DFT results

Cu₃Mg₂SbO₆ [R3̄c] was studied in DFT-r2SCAN, where its rms displacement along one axis at 298 K (Cu) equals 0.106 Å, its rms displacement along one axis at 298 K (Mg) equals 0.076 Å, its rms displacement along one axis at 298 K (Sb) equals 0.058 Å and its rms displacement along one axis at 298 K (O) equals 0.074 Å.
Within DFT-r2SCAN, Mn₅Ge₃ [P6₃/mcm] is found to have a rms displacement along one axis at 298 K (Mn) of 0.082 Å and a rms displacement along one axis at 298 K (Ge) of 0.074 Å.
Within DFT-r2SCAN, LaGe₅ [Immm] is found to have a rms displacement along one axis at 298 K (La) of 0.088 Å and a rms displacement along one axis at 298 K (Ge) of 0.112 Å.
GdCoGa₂ [Cmmm] was studied in DFT-r2SCAN, where its rms displacement along one axis at 298 K (Gd) equals 0.089 Å, its rms displacement along one axis at 298 K (Co) equals 0.083 Å and its rms displacement along one axis at 298 K (Ga) equals 0.087 Å.
CsGdS₂ [R3̄m] was studied in r2SCAN+rVV10, where its rms displacement along one axis at 298 K (Cs) equals 0.127 Å, its rms displacement along one axis at 298 K (Gd) equals 0.085 Å and its rms displacement along one axis at 298 K (S) equals 0.092 Å.
TiCuSn [P6₃mc] was studied in DFT-r2SCAN, where its rms displacement along one axis at 298 K (Ti) equals 0.079 Å, its rms displacement along one axis at 298 K (Cu) equals 0.103 Å and its rms displacement along one axis at 298 K (Sn) equals 0.080 Å.
Within r2SCAN+U, NiF3 [R-3] is found to have a rms displacement along one axis at 298 K (Ni) of 0.072 Å and a rms displacement along one axis at 298 K (F) of 0.096 Å.
SrMgSi₂ [Pnma] was studied in DFT-r2SCAN, where its rms displacement along one axis at 298 K (Sr) equals 0.091 Å, its rms displacement along one axis at 298 K (Mg) equals 0.095 Å and its rms displacement along one axis at 298 K (Si) equals 0.088 Å.